gas-phase addition Mo((CH3)3CN)2(N(CH3)2)2 + CH3OH → Mo((CH3)3CNH)((CH3)3CN)(N(CH3)2)2(CH3O) by r2SCAN-D4//ωB97X-D3(BJ) (remark: not checked against measurements) => reaction enthalpy at 298 K -36.2 kJ/mol
the gas-phase insertion Mo((CH3)3CN)2Cl2 + SiF2 → Mo((CH3)3CN)2(SiClF2)Cl by ωB97M-V//ωB97X-D3(BJ) (remark: this method missed its lab check on transition metals' reaction enthalpies) => reaction enthalpy at 298 K -148.1 kJ/mol, Gibbs energy of reaction at 100 °C and 1 bar -81.0 kJ/mol, Gibbs energy of reaction at 200 °C and 1 bar -62.3 kJ/mol, Gibbs energy of reaction at 300 °C and 1 bar -43.7 kJ/mol, Gibbs energy of reaction at 400 °C and 1 bar -25.3 kJ/mol
homogeneous gas reaction in which SiH2I2 and BCl3 swap ligands to yield SiHClI2 and BHCl2 by PW6B95-D3(BJ)//ωB97X-D3(BJ) (remark: not checked against measurements) => reaction enthalpy at 298 K -15.5 kJ/mol
gas-phase ligand exchange Mo((CH3)3CN)2(N(CH3)2)2 + Al(CH3)3 → Mo((CH3)3CN)2(N(CH3)2)(CH3) + Al(N(CH3)2)(CH3)2 by ωB97M-V//ωB97X-D3(BJ) (remark: not checked against measurements) => reaction enthalpy at 298 K -27.8 kJ/mol, Gibbs energy of reaction at 100 °C and 1 bar -24.9 kJ/mol, Gibbs energy of reaction at 200 °C and 1 bar -25.2 kJ/mol, Gibbs energy of reaction at 300 °C and 1 bar -25.6 kJ/mol, Gibbs energy of reaction at 400 °C and 1 bar -26.2 kJ/mol
reaction of In(CH3)3 with PH3 to form In(CH3)2(PH2) and CH4 in the gas phase by PBE0-D3(BJ)//ωB97X-D3(BJ) => reaction enthalpy at 298 K -84.0 kJ/mol
homogeneous gas reaction in which Si(CH3)3(OCH3) and Al(CH3)3 swap ligands to yield Si(CH3)4 and Al(CH3O)(CH3)2 by r2SCAN-D4//ωB97X-D3(BJ) (remark: not checked against measurements) => reaction enthalpy at 298 K -38.6 kJ/mol
gas-phase oxidative addition Rh(C2H4)Cp + PH3 → RhH(C2H4)(PH2)Cp by PW6B95-D3(BJ)//ωB97X-D3(BJ) (remark: the same calculation in ωB97M-V missed its lab check on transition metals' reaction enthalpies) => reaction enthalpy at 298 K -120.5 kJ/mol
the gas-phase ligand exchange Ru(Me-amd)2(CO)2 + SiH2I2 → Ru(Me-amd)I(CO)2 + SiH2IN(C(CH3)(NCH3))(CH3), Me-amd: N,N'-dimethylacetamidinate by ωB97M-V//ωB97X-D3(BJ) (ωB97X-V for some structures) (remark: not checked against measurements) => reaction enthalpy at 298 K -9.8 kJ/mol, Gibbs energy of reaction at 100 °C and 1 bar -17.1 kJ/mol, Gibbs energy of reaction at 200 °C and 1 bar -19.7 kJ/mol, Gibbs energy of reaction at 300 °C and 1 bar -22.5 kJ/mol, Gibbs energy of reaction at 400 °C and 1 bar -25.4 kJ/mol